Calculated properties

At the GGA-PBEsol level, a lead-for-molybdenum substitution in AlFe₂Mo (space group Fm-3m, cubic) (1 in every 8 substituted) (remark: not the ground state) shows an a of 5.814 Å, a mean dopant–neighbour distance over the 8 closest atoms of 2.615 Å and a volumetric strain based on volume per atom of 1.697 %.
According to r²SCAN, a gallium-for-tin substitution in AgInSnTe₄ (space group I-4, tetragonal) (1 in every 5 substituted) has an a of 6.274 Å, a unit cell dimension c of 12.30 Å, a mean dopant–neighbour distance over the 4 closest atoms of 2.635 Å and a volumetric strain based on volume per atom of -1.754 %.
According to r²SCAN, MgTi2C (space group R-3m) has an a of 3.088 Å and a unit cell dimension c of 22.30 Å.
According to GGA-PBEsol, Ge substituting for Al (next to 6 Al, 1 Co, 1 Cu and 4 W) in W4CoCuAl10 (space group Pmmm) (5% Ge) has an a of 3.744 Å, a unit cell dimension b of 7.499 Å, a unit cell dimension c of 8.177 Å, a mean dopant–neighbour distance over the 12 closest atoms of 2.750 Å and a volumetric strain based on volume per atom of -0.048 %.
At the r²SCAN level, an antimony-for-silicon substitution in CdN₂Si (space group I-42d, tetragonal) (1 in every 8 substituted) shows an a of 4.850 Å, a unit cell dimension c of 8.350 Å, a mean dopant–neighbour distance over the 4 closest atoms of 1.999 Å and a volumetric strain based on volume per atom of 4.390 %.
At the r²SCAN level, a gallium-for-silicon substitution in Ge₂Pd₃Pt₃Si (space group P-6, hexagonal) (with 25% gallium) shows an a of 6.535 Å, a unit cell dimension c of 3.685 Å, a mean dopant–neighbour distance over the 9 closest atoms of 2.611 Å and a volumetric strain based on volume per atom of 0.358 %.
According to r²SCAN, MgCuZn2Se4 (space group I-42m) has an a of 5.645 Å, a unit cell dimension c of 11.55 Å, a density of 4.823 g/cm3, a nearest-neighbor distance averaged over all atoms of 2.431 Å and a shortest interatomic contact of 2.397 Å.
At the GGA-PBEsol level, a selenium-for-phosphorus substitution in a sheet of AlLiP₂S₆ (1 in every 8 substituted) shows an a of 6.774 Å, a unit cell dimension b of 10.40 Å, a thickness t measured between outermost atomic centres of 3.173 Å, a mean dopant–neighbour distance over the 4 closest atoms of 2.328 Å and an areal strain based on area per atom of 1.486 %.
According to r²SCAN, MgSe₅Te₂Zn₆ (space group R3m, rhombohedral) has an a of 4.120 Å and a unit cell dimension c of 71.14 Å.
At the r²SCAN level, CaGeMg (space group P4/nmm, tetragonal) shows an a of 4.402 Å and a unit cell dimension c of 7.304 Å.
According to r²SCAN, a gallium-for-germanium substitution (next to 1 Ge, 3 Hf and 5 Mo) in Ge₄Hf₂Mo₃ (space group P2₁/c, monoclinic) (1 in every 16 substituted) has an a of 6.824 Å, a unit cell dimension b of 6.847 Å, a unit cell dimension c of 6.705 Å, a mean dopant–neighbour distance over the 9 closest atoms of 2.689 Å and a volumetric strain based on volume per atom of -0.077 %.
According to r²SCAN, a carbon-for-arsenic substitution in Al₃As₂Ga₃Sb₄ (space group Pmm2, orthorhombic) (1 in every 8 substituted) has an a of 4.185 Å, a unit cell dimension b of 12.64 Å, a unit cell dimension c of 5.946 Å, a mean dopant–neighbour distance over the 4 closest atoms of 2.041 Å and a volumetric strain based on volume per atom of -2.650 %.
At the r²SCAN+D3(BJ) level, PtS₃TeTi (space group P3m1, trigonal) shows an a of 3.602 Å and a unit cell dimension c of 11.20 Å.
At the r²SCAN level, Cr substituting for Cu in stannite Cu2ZnGeS4 (space group I-42m) (1 in 10) shows an a of 5.288 Å, a unit cell dimension c of 10.71 Å, a mean dopant–neighbour distance over the 4 closest atoms of 2.392 Å and a volumetric strain based on volume per atom of 1.116 %.
According to r²SCAN, a tantalum-for-polonium substitution in Cs₂I₆Po (space group Fm-3m, cubic) (1 in every 4 substituted) has an a of 11.94 Å, a mean dopant–neighbour distance over the 6 closest atoms of 2.804 Å and a volumetric strain based on volume per atom of -1.611 %.
At the r²SCAN level, a copper-for-silicon substitution (10-fold site) in Ta₅Si₃ (pentatantalum trisilicide) (space group Fmmm, orthorhombic) (1 in every 12 substituted) shows an a of 9.235 Å, a unit cell dimension b of 9.235 Å, a unit cell dimension c of 11.86 Å, a mean dopant–neighbour distance over the 10 closest atoms of 2.766 Å and a volumetric strain based on volume per atom of 0.071 %.
At the GGA-PBEsol level, IrCo9 (space group P-6m2) shows an a of 2.518 Å and a unit cell dimension c of 19.91 Å.
At the r²SCAN level, Ca₂IrPt₃Si₄ (space group P-4m2, tetragonal) shows an a of 4.100 Å and a unit cell dimension c of 10.13 Å.
At the r²SCAN+D3(BJ) level, ordered SnS₁.₂₅Te₀.₇₅ (space group P3m1, trigonal) shows an a of 3.820 Å and a unit cell dimension c of 25.00 Å.
At the r²SCAN level, a phosphorus-for-nitrogen substitution in Mn₈N (space group Fm-3m, cubic) (1 in every 4 substituted) (remark: doubtful: the cells may be in different spin or electronic states, so their differences needn't come from the stated change) shows an a of 7.715 Å, a mean dopant–neighbour distance over the 6 closest atoms of 2.202 Å and a volumetric strain based on volume per atom of -1.372 %.
At the r²SCAN+rVV10 level, ordered PtS₀.₂₅Se₀.₅Te₁.₂₅ (space group P3m1, trigonal) shows an a of 3.921 Å and a unit cell dimension c of 20.71 Å.
According to r²SCAN, an yttrium-for-barium substitution in Ba₂LuTaO₆ (barium lutetium tantalate) (space group Fm-3m, cubic) (1 in every 8 substituted) has an a of 8.364 Å and a volumetric strain based on volume per atom of -0.752 %.
At the HSE level, BrCl₃GeRb₂ (space group Fmm2, orthorhombic) shows an a of 7.424 Å, a unit cell dimension b of 7.422 Å, a unit cell dimension c of 17.03 Å, a density of 3.043 g/cm3, a nearest-neighbor distance averaged over all atoms of 2.867 Å and a mean Rb–neighbor distance (9 nearest neighbors) of 3.608 Å.
According to r²SCAN, a boron-for-silicon substitution in wurtzstannite copper zinc silicon selenide (1 in every 4 substituted) has an a of 7.632 Å, a unit cell dimension b of 6.736 Å, a unit cell dimension c of 6.417 Å, a mean dopant–neighbour distance over the 4 closest atoms of 2.094 Å and a volumetric strain based on volume per atom of -2.420 %.
According to r²SCAN, a tin-for-antimony substitution (site 4 of 6) in AsGa₂In₅Sb₆ (space group Cm, monoclinic) (with 4.17% tin) has an a of 19.67 Å, a unit cell dimension b of 4.497 Å, a unit cell dimension c of 11.03 Å, a mean dopant–neighbour distance over the 4 closest atoms of 2.737 Å and a volumetric strain based on volume per atom of -0.081 %.
According to r²SCAN, C substituting for N (site 8 of 8) in ScIn3Ga4N8 (space group Pm) (1 in 16) has an a of 5.853 Å, a unit cell dimension b of 3.359 Å, a unit cell dimension c of 10.85 Å, a mean dopant–neighbour distance over the 4 closest atoms of 2.051 Å and a volumetric strain based on volume per atom of 0.515 %.
At the HSE06+D3 level, InTe (space group R-3m) shows an a of 4.330 Å, a unit cell dimension c of 27.06 Å, a density of 5.495 g/cm3, a nearest-neighbor distance averaged over all atoms of 2.813 Å and an average spacing between neighboring layers of 9.021 Å. Experimentally, InTe (I4/mcm) has a density of 6.29 g/cm³ (298 K).
According to r²SCAN, an antimony-for-magnesium substitution in CuLaMgP₂ (space group P3m1, trigonal) (1 in every 6 substituted) has an a of 4.122 Å, a unit cell dimension c of 7.198 Å, a mean dopant–neighbour distance over the 4 closest atoms of 2.726 Å and a volumetric strain based on volume per atom of 2.943 %.
At the GGA-PBEsol level, CoNi₄Pt₅ (space group P4/mmm, tetragonal) shows an a of 2.675 Å, a unit cell dimension c of 17.99 Å, a density of 16.37 g/cm3, a nearest-neighbor distance averaged over all atoms of 2.606 Å and a shortest interatomic contact of 2.603 Å.
At the GGA-PBEsol level, a chlorine-for-selenium substitution in NpOSe (space group P4/nmm, tetragonal) (1 in every 8 substituted) shows an a of 3.832 Å, a unit cell dimension c of 6.849 Å, a mean dopant–neighbour distance over the 13 closest atoms of 3.119 Å and a volumetric strain based on volume per atom of 0.328 %.
At the r²SCAN level, Ir2Si (space group Pnma) shows an a of 5.281 Å, a unit cell dimension b of 3.985 Å and a unit cell dimension c of 7.668 Å.
According to r²SCAN, a sulfur-for-arsenic substitution (site 2 of 4) in As₂BaIn₂ (space group P2/m, monoclinic) (1 in every 16 substituted) has an a of 10.34 Å, a unit cell dimension b of 4.371 Å, a unit cell dimension c of 13.40 Å, a mean dopant–neighbour distance over the 3 closest atoms of 2.755 Å and a volumetric strain based on volume per atom of 0.131 %.